Compound & experimental value & Functional & Remark & Result \\
\hline
Pm-3m VTc(110) on Cmc21 Si2N2O(110) & - & r2SCAN+rVV10 & this method failed a lab check: work of separation & work of separation (WoS) 2.63 J/m² \\
trigonal CaO₂H₂(0001)/monoclinic vanadium pentoxide (001) heterostructure & - & r2SCAN+rVV10 with HSE06 band edges & - & hole barrier from CaO₂H₂ into V₂O₅ 1.65 eV; electron barrier from V₂O₅ into CaO₂H₂ 4.96 eV \\
rhombohedral sodium lutetium sulfide (0001) deposited on trigonal tin diselenide (0001) & - & r2SCAN+rVV10 & - & work of separation (WoS) 0.404 J/m²; shortest interatomic distance across the interface 3.10 Å; interfacial dipole -2.27 eV \\
cubic strontium titanate (100)/cubic zinc sulfide (100) heterostructure, coincidence cell 2 & - & r2SCAN+rVV10 with HSE06 band edges & - & hole barrier from SrTiO₃ into ZnS -0.954 eV; electron barrier from ZnS into SrTiO₃ -1.02 eV \\
Fm-3m Au(100) on Fm-3m BaO(100) & - & r2SCAN+rVV10 & this method failed a lab check: work of separation & work of separation (WoS) 0.754 J/m² \\
cubic molybdenum(111) on trigonal CaMg₂Sb₂(0001) & - & r2SCAN+rVV10 with HSE06 band edges & this method failed a lab check: a barrier's change between two metals on one substrate & n-type SBH 0.185 eV; p-type SBH 0.989 eV \\
AlSb/GaSb on In0.875Ga0.125As(001) & the interface of GaSb with AlSb: conduction band offset 0.487 eV (AlSb's edge is the higher, 300 K), valence band offset 0.4 eV (in size, superlattice, photoemission) & HSE06+SOC & - & electron barrier from AlSb into GaSb -0.222 eV; hole barrier from AlSb into GaSb -0.453 eV; computed band gap of AlSb 1.33 eV; computed band gap of GaSb 0.656 eV \\
In0.1875Al0.125Ga0.6875As/In0.4375Ga0.5625As0.3125P0.6875 on GaAs(001) & - & HSE06+SOC & - & electron barrier from In₀.₁₈₇₅Al₀.₁₂₅Ga₀.₆₈₇₅As into In₀.₄₃₇₅Ga₀.₅₆₂₅As₀.₃₁₂₅P₀.₆₈₇₅ 0.0880 eV; hole barrier from In₀.₁₈₇₅Al₀.₁₂₅Ga₀.₆₈₇₅As into In₀.₄₃₇₅Ga₀.₅₆₂₅As₀.₃₁₂₅P₀.₆₈₇₅ 0.248 eV; computed band gap of In₀.₁₈₇₅Al₀.₁₂₅Ga₀.₆₈₇₅As 1.23 eV; computed band gap of In₀.₄₃₇₅Ga₀.₅₆₂₅As₀.₃₁₂₅P₀.₆₈₇₅ 1.57 eV \\
cubic tantalum carbide (100) deposited on tetragonal Ir₃Si(001) & - & r2SCAN+rVV10 & - & work of separation (WoS) 4.26 J/m²; shortest interatomic distance across the interface 2.08 Å; interfacial contact potential -1.56 eV \\
platinum disulfide/PtTeS bilayer & - & HSE06 with r2SCAN's spin-orbit shift & - & computed band gap of PtTeS 1.23 eV; computed band gap of PtS₂ 2.62 eV \\
trigonal BaMg₂P₂(0001) deposited on hexagonal molybdenum diselenide (0001), coincidence cell 2 & - & r2SCAN+rVV10 & - & work of separation (WoS) 0.436 J/m²; shortest interatomic distance across the interface 2.84 Å; interfacial dipole -0.306 eV \\
interface between cobalt(0001) and Sr-terminated strontium hafnate (010) (orthorhombic perovskite structure) & - & r2SCAN+rVV10 & this method failed a lab check: a work of adhesion's change between two substrates & interfacial cleavage energy 1.28 J/m²; work of adhesion (capped at twice the metal surface energy) 1.28 J/m²; equilibrium wetting angle θ_eq 120 degrees \\